First-principles data

With hybrid DFT (HSE06), we obtain for the (010) monoclinic NaHClBr surface (space group Cm) (thickness t = 4.4 Å) a computed band gap of 5.89 eV.
With hybrid DFT (HSE06), we obtain for the (100) tetragonal Cs2RuO2Cl4 surface (space group I4/mmm) (thickness t = 14.5 Å) a computed band gap of 2.99 eV.
Calculations on Sr4SbBr5 (space group C2/m) with HISS yield a computed band gap of 2.38 eV.
Calculations on a (100) surface slab of VW (approx. thickness 8 Å, Zr instead of the outermost V) with r²SCAN-L yield a computed band gap of 0.00 eV.